DFT results

DFT (r2SCAN) predicts that Sc₂Pt₉Bi in P4/mmm has a states at the Fermi level per eV per atom of its element (Sc 3d) of 0.17, a states at the Fermi level per eV per atom of its element (Pt 5d) of 0.56, a states at the Fermi level per eV per atom of its element (Bi 6s) of 0.008 and a states at the Fermi level per eV per atom of its element (Bi 6p) of 0.18.

DFT (r2SCAN) gives w-boron nitride in P6₃mc an electron mass (in the ab plane) of 0.50 m_e and an electron mass (along c) of 0.30 m_e.

DFT (r2SCAN) predicts that Gd3AlO6 in Cmc21 has a mean Bader charge (Gd) of 2.15 e, a mean Bader charge (Al) of 2.54 e and a mean Bader charge (O) of -1.50 e.

DFT (r2SCAN) gives Sc₃AuZn₂ in P3̄m1 a plasma frequency of 4.23 eV, a rms Fermi velocity of 4.50 ×10⁵ m/s, a resistivity times mean free path of 13.1 ×10⁻¹⁶ Ω m², a lowest plasma frequency of 3.75 eV, a highest plasma frequency of 4.46 eV and a resistivity times mean free path along best axis of 11.9 ×10⁻¹⁶ Ω m².